Computed values

r²SCAN+rVV10 gives Gd2H2I3Cl in P3m1 an electron density of states mass of 26 m_e, an effective density of conduction states at 300 K of 3.3e+21 per cm³, a distance to the next conduction band of its spin of 0.01 eV, a hole mass of 1.6 m_e, a hole density of states mass of 3.6 m_e and an effective density of valence states at 300 K of 1.7e+20 per cm³. r²SCAN+rVV10 predicts that Tl₃NdTm₂Se₆ in C2/m has an electron density of states mass of 3.4 m_e, an effective density of conduction states at 300 K of 1.5e+20 per cm³, a distance to the next conduction band of 0.02 eV, a hole mass of 0.28 m_e, a hole density of states mass of 0.31 m_e and an effective density of valence states at 300 K of 4.3e+18 per cm³. r²SCAN+rVV10 predicts that K₂USnSe₄ in P2/m has an electron density of states mass of 5.5 m_e, an effective density of conduction states at 300 K of 3.3e+20 per cm³, a distance to the next conduction band of its spin of 0.12 eV, a hole mass of 1.9 m_e, a hole density of states mass of 4.7 m_e and an effective density of valence states at 300 K of 2.5e+20 per cm³. r²SCAN+U gives Mn6O7F5 in P1 an electron density of states mass of 3.3 m_e, an effective density of conduction states at 300 K of 1.5e+20 per cm³, a distance to the next conduction band of its spin of 0.50 eV, a distance to the conduction bottom of the other spin of 1.13 eV, a hole mass of 5.3 m_e and a hole density of states mass of 5.5 m_e. r²SCAN+U+rVV10 predicts that Rb₂CuVCl₆ in P3̄m1 has an electron density of states mass of 0.79 m_e, an effective density of conduction states at 300 K of 1.8e+19 per cm³, a distance to the next conduction band of its spin of 1.94 eV, a distance to the conduction bottom of the other spin of 1.47 eV, a hole mass of 14 m_e and a hole density of states mass of 13 m_e. r²SCAN+rVV10 predicts that Rb₃NbPo₂Se₂ in Fmm2 has an electron density of states mass of 1.1 m_e, an effective density of conduction states at 300 K of 3e+19 per cm³, a distance to the next conduction band of 0.11 eV, a hole mass of 0.92 m_e, a hole density of states mass of 1.2 m_e and an effective density of valence states at 300 K of 3.3e+19 per cm³. r²SCAN+rVV10 gives TlAlTe₂ in I4/mcm an electron density of states mass of 0.40 m_e, an effective density of conduction states at 300 K of 6.3e+18 per cm³, a distance to the next conduction band of 1.50 eV, a hole mass of 0.52 m_e, a hole density of states mass of 1.1 m_e and an effective density of valence states at 300 K of 3e+19 per cm³. r²SCAN+U predicts that Bi2FeAlO6 in R3 has an electron density of states mass of 5.9 m_e, an effective density of conduction states at 300 K of 3.6e+20 per cm³, a distance to the next conduction band of its spin of 0.04 eV, a hole mass of 2.8 m_e, a hole density of states mass of 8.7 m_e and an effective density of valence states at 300 K of 6.5e+20 per cm³.